amorphous SiO2 surface bearing 4.1 OH groups per nm², reaction O-H* + CoCp(CO)2 → O-Co(CO)2* + CpH (CoCp(CO)2 = dicarbonyl(cyclopentadienyl)cobalt), cell footprint 1.45 nm² by HSE06-D3(BJ)//r2SCAN+rVV10 (remark: not checked against measurements; one patch of a glass that a learned potential made; other bonds change too; the slab has a lower form) => ΔE_rxn (separated reactants → adsorbed products) 0.26 eV, reaction energy including product desorption, relative to the separated reactants 0.92 eV, gaseous product desorption energy 0.66 eV
bare Mo(110), reaction Mo(MeCp)(CO)2(NO) → O* + C8H7MoNO2* (Mo(MeCp)(CO)2(NO) = dicarbonyl(methylcyclopentadienyl)(nitrosyl)molybdenum) at a full inhibitor layer of acetylacetone (enol) (bound by Hacac → C5H7O2* + ½ H2; 3.3 per nm²), 1.54 nm² cell by r2SCAN+rVV10 (remark: not checked against measurements; a spectator ligand has slipped on or left its metal; the inhibitors move aside, over an unknown barrier) => ΔE_rxn (separated reactants → adsorbed products) -1.26 eV
clean (0001) facet of Ru, reaction Ru(PhEt)(Et-chd) → Ru(PhEt)* + Et-chd* (Ru(PhEt)(Et-chd) = (1-ethyl-1,4-cyclohexadiene)(ethylbenzene)ruthenium) at a full inhibitor layer of trimethoxy(propyl)silane (bound by Si(nPr)(OMe)3 → SiC6H15O3* + ½ H2; 1.9 per nm²), less one molecule per cell,, cell footprint 1.57 nm² by r2SCAN+rVV10 (remark: not checked against measurements) => ΔE_rxn (separated reactants → adsorbed products) -2.64 eV
the reaction Rh(chd)* + O* → Rh(cyclo[CH2CHCHCHCHCH])* + OH* on Rh(111), chd: 1,3-cyclohexadiene by optB88-vdW//rev-vdW-DF2 (remark: this method puts whole depositions too far uphill) => reaction energy at infinite separation of the adsorbed species -0.08 eV
hydrogenated amorphous silicon carbonitride (SiCN:H) with 39% H (modelled as Si36N22C28H54), reaction Si-H + HBr → Si-Br + H2 of one molecule with one Si-H bond, at one 1.5 Å bond picked for a low transition state, with the attacked Si bonded to 1 H, 2 N and 1 C, and the leaving H to 1 Si by rev-vdW-DF2 on r2SCAN+rVV10 geometries (remark: the same calculation in r2SCAN+rVV10 missed its lab check on reaction energies; the glass is a bond-switching model) => ΔE_rxn (vs. free molecule + empty glass, by-product removed to the gas phase, negative = favourable) -1.03 eV
dissociation of Ni(PF3)4* into Ni(PF3)3* and PF3* on the Ni/Si-terminated NiSi(111) surface precovered with 13.0 Si atoms per nm², 1.54 nm² of surface per periodic cell by optB88-vdW//rev-vdW-DF2 (remark: this method puts whole depositions too far uphill; the search may have missed a lower arrangement of the layer) => reaction energy at infinite separation of the adsorbed species -0.41 eV
BBr3(a) → BBr2(a) + Br(a) on the W(110) facet by r2SCAN+rVV10//rev-vdW-DF2 (remark: not checked against measurements) => reaction energy at infinite separation of the adsorbed species -3.18 eV
surface reaction Co(CO)3(NO)_ads → Co(CO)2(NO)_ads + CO_ads at the Al/Co-terminated (110) surface of CoAl by RPBE//rev-vdW-DF2 (remark: this method puts whole depositions too far uphill) => reaction energy at infinite separation of the adsorbed species -1.84 eV
reaction of adsorbed AlBr with adsorbed H to form adsorbed Al and adsorbed HBr on Al-terminated Al3Ti(110) by optB88-vdW//rev-vdW-DF2 (remark: this method puts whole depositions too far uphill) => reaction energy at infinite separation of the adsorbed species 1.65 eV
Al(N(CH3)2)Cl* → AlCl* + N(CH3)2* on the Al-terminated Al3Ta(110) surface by RPBE//rev-vdW-DF2 (remark: this method puts whole depositions too far uphill) => reaction energy at infinite separation of the adsorbed species 0.60 eV
the reaction NiI2* → NiI* + I* on Si-terminated NiSi2(111) by rev-vdW-DF2 (remark: this method puts whole depositions too far uphill) => reaction energy at infinite separation of the adsorbed species -0.42 eV
β-Si3N4(0001) with surface group densities of 6.0 nm⁻² for NH2 and 6.0 nm⁻² for NH, etch step (*N)2(*NH)SiBr + H2O(g) → (*N)2SiBr(OH)···*NH2 (H2O adding across the Si-N back bond (to *NH)), computational cell spanning 1.50 nm² in the surface plane by HSE06-D3(BJ)//r2SCAN+rVV10 (remark: not checked against measurements; other bonds change too; the product isn't quite the equation's) => reaction energy ΔEr (product relative to isolated reactants) -1.09 eV
reaction Ti(N(CH3)2)(NH3)* → Ti(HN(CH3)2)(NH2)* on N/Ti-terminated TiN(100) by RPBE//rev-vdW-DF2 (remark: this method puts whole depositions too far uphill) => reaction energy at infinite separation of the adsorbed species -0.24 eV
CHCCHCO(ads) → CCCHCO(ads) + H(ads) on Si-terminated CoSi2(111) by r2SCAN+rVV10//rev-vdW-DF2 (remark: not checked against measurements) => reaction energy at infinite separation of the adsorbed species 0.76 eV
pristine monoclinic HfO2(-111), etch step HCl(g) → Cl (on 1 Hf) + H (on 1 O) (HCl splitting its H-Cl bond, starting over Hf and O), simulation cell with a 1.31 nm² cross-section parallel to the surface by r2SCAN+rVV10 (remark: not checked against measurements) => ΔE from the separated reactants to the product -2.16 eV
bare Cu(111), reaction HfCl4 → HfCl3* + Cl* at a full inhibitor layer of 2,2,6,6-tetramethyl-3,5-heptanedione (enol) (bound by Hthd → C11H19O2* + ½ H2; 1.3 per nm²), 1.48 nm² cell by rev-vdW-DF2//r2SCAN+rVV10 (remark: not checked against measurements; the inhibitors move aside, over an unknown barrier) => ΔE_rxn (separated reactants → adsorbed products) -2.56 eV
loss of one Br atom from adsorbed SiHBr3 to the surface, forming SiHBr2* and Br*, on Si-terminated TiSi2 (C54) (111) by optB88-vdW//rev-vdW-DF2 (remark: not checked against measurements) => reaction energy at infinite separation of the adsorbed species -0.71 eV
Si(100)-(2×1), with one Cl on each dimer atom, etch step (*Si)SiCl3 + *Si-Cl → *Si-*Si + SiCl4(g), where the two that stay were already bonded before the step (SiCl4 leaving, with a neighbour's Cl; once the site has reacted with 2 HCl), 1.18 nm² cell by rev-vdW-DF2//r2SCAN+rVV10 (remark: r2SCAN+rVV10 missed its lab check on desorption; includes the strain of a crowded layer) => reaction energy to the separated products 0.93 eV, energy change on desorption of the gaseous product 0.30 eV
the reaction CH2OH* → CH2* + OH* on Ir(111) by rev-vdW-DF2 (remark: not checked against measurements) => reaction energy at infinite separation of the adsorbed species 0.11 eV
amorphous Al2O3 with 7.2 OH per nm², reaction AcOH → OAc* + H* (by O-H scission; AcOH = acetic acid), 1.11 nm² cell by rev-vdW-DF2//r2SCAN+rVV10 (remark: not checked against measurements; one patch of a glass that a learned potential made; the slab has a lower form) => ΔE_rxn (separated reactants → adsorbed products, surface annealed) -1.32 eV
the reaction NiCl* → Ni* + Cl* on Ni-terminated δ-Ni2Si(100) (axes b < a < c) by RPBE//rev-vdW-DF2 (remark: this method puts whole depositions too far uphill) => reaction energy at infinite separation of the adsorbed species 0.07 eV
surface reaction MoO2Cl2* + SiH3* ⟶ MoO2Cl* + SiH3Cl* on the Si-terminated Mo5Si3(110) slab by optB88-vdW//rev-vdW-DF2 (remark: this method puts whole depositions too far uphill) => reaction energy at infinite separation of the adsorbed species 0.12 eV
the reaction SiH2CH3* → CH3* + SiH2* on Si-terminated IrSi(011) (axes b < a < c) by RPBE//rev-vdW-DF2 (remark: not checked against measurements) => reaction energy at infinite separation of the adsorbed species -0.23 eV
PF2* → PF* + F* on the Si-terminated (10-11) surface of hexagonal MoSi2 by optB88-vdW//rev-vdW-DF2 (remark: not checked against measurements; the surface itself rearranges) => reaction energy at infinite separation of the adsorbed species -0.34 eV
reaction Al(C2H5)2(Cp)* → Al(C2H5)2* + (Cp)* on Al-terminated RuAl(100) by rev-vdW-DF2 (remark: this method puts whole depositions too far uphill) => reaction energy at infinite separation of the adsorbed species 0.17 eV
a-SiOC (9 at.% C, H-free, Si42C10O64 supercell), reaction Si-O + H2 → Si-H + H-O of one molecule with one Si-O bond, site selected for a low-energy activated complex, Si–O distance 1.7 Å, first shell of 3 O and 1 C for the attacked Si and 2 Si for the leaving O, Si–O–Si = 125° by PBE0-D3(BJ) on r2SCAN+rVV10 geometries (remark: the same calculation in r2SCAN+rVV10 missed its lab check on reaction energies; the glass is a bond-switching model) => E(product) − E(empty glass) − E(free molecule) -0.61 eV
clean (0001) facet of Co, reaction [C4H7O]* + HfCl4 → Cl* + [C4H7O]HfCl3* at a full inhibitor layer of butanal (bound by butanal → C4H7O* + ½ H2; 6.1 per nm²), cell footprint 1.47 nm² by optB88-vdW//r2SCAN+rVV10 (remark: not checked against measurements) => ΔE_rxn (separated reactants → adsorbed products) 1.85 eV
otherwise H-terminated Si(001)-(2×1), reaction AsH2* + H* → AsH* + H2(g) (elimination from an adsorbed fragment; the group's H leaves with the other site's H) at the two atoms of one dimer (Ge-AsH2 and Ge-H), cell cross-section 2.36 nm² parallel to the surface by r2SCAN+rVV10 (remark: not checked against measurements; its electronic state is in doubt; the path's product lies well above the lowest) => reaction energy to the separated products 1.77 eV, ΔE_des of the gaseous product 0.02 eV
the reaction Pt(CH2CHCH)* → Pt* + CH2CHCH* on Si-terminated PtSi(011) (axes b < a < c) by r2SCAN+rVV10//rev-vdW-DF2 (remark: this method puts whole depositions too far uphill) => reaction energy at infinite separation of the adsorbed species 0.06 eV
AlI3(ads) → AlI2(ads) + I(ads) on Al-terminated θ-phase CuAl2(001) by optB88-vdW//rev-vdW-DF2 (remark: this method puts whole depositions too far uphill) => reaction energy at infinite separation of the adsorbed species -0.10 eV
the reaction Al(Me-amd)(C2H5)2* → Al(Me-amd)(C2H5)* + C2H5* on Al/Rh-terminated RhAl(110), Me-amd: N,N'-dimethylacetamidinate by RPBE//rev-vdW-DF2 (remark: this method puts whole depositions too far uphill) => reaction energy at infinite separation of the adsorbed species -0.70 eV
surface reaction Mo(HI)NI2(ads) → MoNI2(ads) + HI(ads) on Mo/N-terminated β-Mo2N(001) by rev-vdW-DF2 (remark: this method puts whole depositions too far uphill) => reaction energy at infinite separation of the adsorbed species -0.29 eV